With r2SCAN on HSE06 geometries, we obtain for a complex of a tin substitutional and an interstitial iron atom in silicon (charge +1, spin 3/2, about C2v symmetry, nucleus: Si with 4 Si at 2.35 to 2.36 Å, 4.77 Å from the atom with the most spin, mean of 2 alike) (remark: the isotropic part lacks core polarization) an isotropic part of the ²⁹Si hyperfine tensor of 2.82 MHz and an axial component b of the ²⁹Si hyperfine tensor (A∥ = a + 2b) of -0.12 MHz.